Computed values

With PBEsol, we obtain for the band of the antisymmetric C-H stretch of CH3 bonded to Si (6 modes per cell) at the reacting site after the step SiMe3(NMe2) → SiMe3* + NMe2* on bare GaAs(110) (A_cell = 1.4 nm²) (remark: the product may have lower forms) an avg. bond length (stretching bonds) of 1.104 Å.
With HSE06 ΔSCF on r²SCAN+rVV10 geometries, we obtain for an In atom (in C2H6In; bonded to 2 C, and to 2 O of the surface) of the adsorbed product of the step O-H* + InMe3 → O-InMe2* + CH4 on α-quartz SiO2(10-10) surface with vicinal silanols at 7.6 per square nanometre (adsorption density 0.76 nm⁻²) (remark: not checked against measurements; the product may have lower forms) a ΔCEBE(In 3d5/2) relative to In bonded to 3 C in gas-phase InMe3 of 0.14 eV.